Relaxed structures from a DFT study of the gas-phase protolysis WH2Cp2 + CH3C(O)OH → WH2(CH3C(O)O)Cp + CpH

They can include metastable forms and fragments. Learned potentials proposed many of the starting structures.

A free molecule (7 C, 10 H, 2 O and 1 W atoms, singlet), relaxed in ωB97X-D3(BJ):
20
pbc="F F F"
W -0.042 -0.333 0.391
C -0.216 -1.02 -3.579
H 0.196 -0.223 -4.21
H -1.251 -1.254 -3.87
H 0.377 -1.94 -3.701
C -0.184 -0.621 -2.138
O 0.376 0.413 -1.716
O -0.743 -1.387 -1.247
C 1.177 0.666 2.159
H 2.209 0.422 2.405
C 0.766 1.609 1.182
H 1.43 2.224 0.578
C -0.677 1.6 1.114
H -1.301 2.289 0.547
C -1.126 0.575 2.042
H -2.158 0.319 2.276
C 0.038 0.018 2.676
H 0.04 -0.779 3.416
H -0.485 -1.755 1.22
H 1.574 -0.823 0.454

A free molecule (7 C, 10 H, 2 O and 1 W atoms, triplet), relaxed in ωB97X-D3(BJ):
20
pbc="F F F"
W -0.134 0.554 0.302
C -0.325 -3.161 1.867
H -1.094 -3.107 2.653
H -0.644 -3.899 1.121
H 0.627 -3.452 2.331
C -0.207 -1.805 1.242
O 0.607 -0.932 1.679
O -0.948 -1.451 0.267
C 0.561 0.39 -1.927
H 0.765 -0.579 -2.383
C -0.719 1.032 -1.862
H -1.655 0.637 -2.255
C -0.556 2.277 -1.191
H -1.34 3.003 -0.982
C 0.815 2.389 -0.82
H 1.264 3.229 -0.292
C 1.505 1.232 -1.285
H 2.567 1.027 -1.15
H 0.45 1.671 1.456
H -1.538 0.946 1.229

The reactants' complex (12 C, 16 H, 2 O and 1 W atoms, singlet), relaxed in ωB97X-D3(BJ):
31
pbc="F F F"
W -1.012 -0.681 -0.331
C -0.516 0.641 -2.197
H -0.629 1.723 -2.196
C -1.512 -0.288 -2.582
H -2.512 -0.037 -2.931
C -1.002 -1.609 -2.401
H -1.513 -2.533 -2.663
C 0.344 -1.472 -1.911
H 1.041 -2.286 -1.729
C 0.643 -0.073 -1.766
H 1.594 0.353 -1.451
C -1.142 -0.512 1.998
H -1.334 0.43 2.509
C -2.129 -1.435 1.581
H -3.202 -1.323 1.724
C -1.488 -2.52 0.91
H -1.978 -3.412 0.525
C -0.075 -2.251 0.94
H 0.706 -2.912 0.572
C 0.143 -0.993 1.601
H 1.108 -0.536 1.814
H -1.258 0.957 0.082
H -2.685 -0.444 -0.514
C 2.922 3.343 1.324
H 2.505 3.704 2.275
H 3.993 3.133 1.436
H 2.768 4.135 0.576
C 2.196 2.092 0.893
O 2.729 1.021 0.698
O 0.881 2.307 0.749
H 0.415 1.48 0.465
